Computed values

Crystal	Space group	Case	Method	Result	experiment
hexagonal Mg2RuIn	P63/mmc, hexagonal	-	PBEsol	frequency of the lowest Γ-point optical mode (negative values denote imaginary frequencies) 66.76 cm-1	-
hexagonal WTaS2Se2	P-6m2, hexagonal	-	rVV10	frequency of the lowest Γ-point optical mode (negative values denote imaginary frequencies) 19.84 cm-1	-
wurtzite aluminum nitride	P63mc, hexagonal	-0.5% uniaxial strain parallel to [0001]	PET-OMat-S (machine-learned potential)	frequency of the lowest Γ-point optical mode (negative values denote imaginary frequencies) 232.7 cm-1; direction-averaged lattice contribution to the thermal conductivity at 300 K 280.9 W/(m K); lattice thermal conductivity κ⊥ (normal to c) at 300 K 288.1 W/(m K); lattice thermal conductivity parallel to c (300 K) 266.5 W/(m K); average lattice thermal conductivity of the isotopically pure crystal at 300 K 281.2 W/(m K)	AlN (P63mc): thermal conductivity = 2.5 W/(cm K) (single crystal, 300 K, grown by sublimation); unstrained AlN (P63mc): thermal conductivity = 170 W/(m K) (manufacturer's data); unstrained AlN (hexagonal, P63mc): thermal conductivity = 285 W/(m K)
rhombohedral In4GaAs4Sb	R3m, rhombohedral	-	PBEsol	frequency of the lowest Γ-point optical mode (negative values denote imaginary frequencies) 26.93 cm-1	-
orthorhombic TiGe	Pnma, orthorhombic	keeping the ZrGe lattice	HSE06	frequency of the lowest Γ-point optical mode (negative values denote imaginary frequencies) 48.91 cm-1	-
In4AsP3	Pm-3m	+2% uniaxial strain along [110]	r2SCAN	frequency of the lowest Γ-point optical mode (negative values denote imaginary frequencies) 43.55 cm-1	-
CaSc3N	Pm-3m	-	r2SCAN	frequency of the lowest Γ-point optical mode (negative values denote imaginary frequencies) 162.4 cm-1	-
hexagonal YbHgSn	P63mc, hexagonal	biaxially strained by +2% in the (0001) plane	PBEsol	frequency of the lowest Γ-point optical mode (negative values denote imaginary frequencies) 49.47 cm-1	-